Calculated properties

| Crystal | System | Method | Remark | Result |
|---|---|---|---|---|
| O vacancy in the vicinity of the a-InGaZnO4/a-Al2O3 interface | 6.4 Å into the amorphous InGaZnO4 from interface 1 | TASK | one site in one model; a metastable level in HSE06; the glass itself may hold the carrier; the same calculation in HSE06 missed its lab check | transition level above valence band of amorphous InGaZnO4 (+1/0) 1.68 eV |
| bare Mo(110) | one impact of a neutral 25 eV Ar atom, incident along the normal, on a line that passes 0.87 Å from Mo at the top and 0.84 Å from Mo 2.1 Å below the top, slab at 0 K, depths below the host's highest atom, negative above it | r2SCAN molecular dynamics | one trajectory, not a mean | gain in potential energy (at 35.2 fs) 9.06 eV; gain in potential energy (at 46.3 fs) 9.78 eV; gain in potential energy (at 68.4 fs) 7.19 eV; gain in potential energy (at 78.3 fs) 8.56 eV; gain in potential energy (at 88 fs) 9.97 eV; gain in potential energy (at 107.4 fs) 10.33 eV |
| aqueous cleavage of the Ti-N bond of Ti(OH)3-NHTi(OH)3 (a cluster model of the oxidised surface of a nitride of Ti) by HF2⁻ with NH4⁺ | 3 further explicit waters, etchant at 1 mol/L, its parts already together, a path on which the metal first binds the new group | LC-ωPBE-D3(BJ)/SMD//B3LYP-D4 | this method missed its lab check; includes the metal's uptake of water; the metal may hold too few waters; forms with a further bridge, which can be much lower, were left out | Gibbs energy of the reactant complex relative to the separated reactants (25 °C) -8.7 kJ/mol; Gibbs energy of the first transition state relative to the separated reactants (Ti-F forms and H transfer, 25 °C) 14.1 kJ/mol; Gibbs energy of the first intermediate relative to the separated reactants (with the bond whole and a new group other than water on the metal, 25 °C) -52.4 kJ/mol; Gibbs energy of the second transition state relative to the separated reactants (Ti-F forms, 25 °C) -29.3 kJ/mol; Gibbs energy of the second intermediate relative to the separated reactants (with the bond whole and a new group other than water on the metal, 25 °C) -72.4 kJ/mol; Gibbs energy of the third transition state relative to the separated reactants (Ti-N breaks, 25 °C) -46.5 kJ/mol |
| the gas-phase dissociative ionization e⁻ + Zn(allyl)Cl → Zn(allyl) + Cl⁺ + 2 e⁻ | - | B2GP-PLYP-D3(BJ)//ωB97X-D3(BJ) | not checked against measurements | thermochemical threshold energy at 0 K 17.37 eV |